1. CsK2AsO4 in I-42m, (100) surface, 15.9 Å film: LDA electron affinity 2.35 eV
2. TiIrGe in P63/mmc, Ta substituting for Ti, 1 in 12: GGA-PBEsol ΔE_sub 0.90 eV
3. BaMgO2 in Pnma, #62, (001) face, 12.0 Å thick film: HSE (remark: doubtful: it includes the strain energy of another functional's geometry) surface energy σ 0.85 J/m2
4. NbTi5C6 in P-3m1, neutral O interstitial, 48-atom cell: HSE near-Fermi-level density of states (DOS, window half-width ≈ 0.4 eV) 0.154 states/eV per atom
5. NdSF in P4/nmm, (001) surface, 13.6 Å film: GGA-PBEsol (remark: doubtful: the run may have ended in a false, metastable or unconverged electronic or spin state) surface energy σ 1.04 J/m2
6. Ba5In2Sn in Fmmm, neutral In-on-Sn antisite, 32-atom cell: N12 near-Fermi-level density of states (DOS, window half-width ≈ 0.4 eV) 1.179 states/eV per atom
7. Heusler LiRhGa2, rhodium-site iron (Fe_Rh), 1/8 substitution: r²SCAN ΔE_sub 1.76 eV
8. V4W3Cr in P4/mmm, #123, neutral chromium-on-vanadium antisite defect (Cr_V) (8-fold site), simulation box of 32 atoms: HISS near-Fermi-level density of states (DOS, window half-width ≈ 0.4 eV) 0.726 states/eV per atom
9. Ti4GaGe7 in C2, #5, germanium-site lead (Pb_Ge) (site 1 of 5), 1/28 substitution: HSE near-Fermi-level density of states (DOS, window half-width ≈ 0.4 eV) 0.220 states/eV per atom
10. TaMo2 in P4/mmm, #123, (110) face, 6.7 Å thick film: GGA-PBEsol near-Fermi-level density of states (DOS, window half-width ≈ 0.2 eV) 1.159 states/eV per atom
11. Pd3NiZn2 in Cmmm, #65, (010) face, 12.7 Å thick film: HSE (remark: doubtful: it includes the strain energy of another functional's geometry) surface energy σ 1.31 J/m2
12. Ca5AuZn4 in P4/mmm, (110) surface, 5.1 Å film: r²SCAN+D3(BJ)-ATM surface energy σ 0.76 J/m2
13. ditungsten trinitride, nitrogen-site sulfur (S_N) (3-fold site) in a sheet, 1/21 substitution: GGA-PBEsol ΔE_sub -1.66 eV
14. Mn2IrO4 in Cmmm: r²SCAN calculated VBM–CBM gap 0.00 eV
15. Cd5HgS3Se3 in Cm, #8, cadmium-site zinc (Zn_Cd) (site 1 of 5), 1/15 substitution: r²SCAN unit cell dimension a 15.65 Å, unit cell dimension b 4.240 Å, lattice parameter c 10.07 Å, average distance from the dopant site to its 4 nearest neighbors 2.434 Å, change in average atomic volume -1.323 %
16. Cs2Sr2AsSb in P4mm, #99, neutral strontium-on-cesium antisite defect (Sr_Cs) (14-fold site), 24 atoms per supercell, pure elements as reference: r²SCAN E_f 1.11 eV
17. Ga4Al2P3Sb3 in Cm, #8: DD-r²SCANH+SOC calculated largest energy gap near the Fermi level 1.165 eV, calculated highest occupied to lowest unoccupied eigenvalue gap 1.165 eV
18. rubidium silver bismuth chloride in I4/m, #87: HSE formation energy -1.42 eV atom⁻¹
19. TiNbMo14 in Cmmm, #65: r²SCAN unit cell dimension a 6.314 Å, unit cell dimension b 8.927 Å, lattice parameter c 8.946 Å
20. Ru2Co3 in Immm, #71, (001) face, 12.6 Å thick film: r²SCAN near-Fermi-level density of states (DOS, window half-width ≈ 0.2 eV) 1.025 states/eV per atom, spin polarization near E_F -37.35 %, max. atomic spin moment m_s 2.058 Bohr magnetons
21. Ba4SrInGa5 in P-6m2, #187, gallium-site silicon (Si_Ga) (3-fold site), 1/20 substitution: SG4 near-Fermi-level density of states (DOS, window half-width ≈ 0.4 eV) 0.594 states/eV per atom
22. Cu3Sn in P6_3/mmc, #194, copper-site ruthenium (Ru_Cu), 1/18 substitution: PET-OMAD-S (machine-learned potential) ΔE_sub 0.30 eV
23. BaRhPt2Ga4 in R-3m, #166, neutral vacancy on the platinum sublattice (V_Pt), 32 atoms per supercell, pure elements as reference: MS-B86bl (remark: doubtful: it includes the strain energy of another functional's geometry) E_f 2.07 eV
24. MgZn4Se5 in I-4, #82, (100) face, 4.5 Å thick film: r²SCAN calculated E_g (direct) 2.652 eV
25. Ti2Ni2CuAl5 in P4/mbm, #127, (100) face, 13.0 Å thick film: r²SCAN mean nearest-neighbour distance 2.448 Å, film thickness (nucleus to nucleus) 12.21 Å, minimum interatomic distance 2.306 Å
26. aluminum selenide in P3m1, #156, neutral aluminum self-interstitial (Al_i), simulation box of 45 atoms: TASK calculated largest energy gap near the Fermi level 1.335 eV, calculated highest occupied to lowest unoccupied eigenvalue gap 0.000 eV; vs experiment: undoped Al2Se3 (wurtzite, P63mc): band gap 3.1 eV (298 K)
27. AgIBr2 in C2/m, #12, (100) face, 7.4 Å thick film: LDA (remark: doubtful: it includes the strain energy of another functional's geometry) surface energy σ 0.15 J/m2
28. GaGeSb in R-3m, #166, (11-20) face, 8.4 Å thick film: r²SCAN mean nearest-neighbour distance 2.511 Å, film thickness (nucleus to nucleus) 7.118 Å, minimum interatomic distance 2.440 Å
29. Cd5HgS6 in P2, Bi substituting for S (next to 4 Cd), 1 in 12: HSE calculated highest occupied to lowest unoccupied eigenvalue gap 0.000 eV
30. Ti5Sb in Cmmm, #65: PET-MAD-S 1.6 (machine-learned potential) frequency of the lowest Γ-point optical mode (negative values denote imaginary frequencies) 140.8 cm⁻¹
31. Pt2NiAl3 in R3m, #160, aluminum-site indium (In_Al) (site 1 of 3), 1/12 substitution: PBEsol+SOC ΔE_sub 1.15 eV
32. LaAg5 in F-43m, #216, neutral vacancy on the silver sublattice (V_Ag) (6-fold site), La-rich limit, 24-atom supercell: GGA-PBEsol E_f 0.64 eV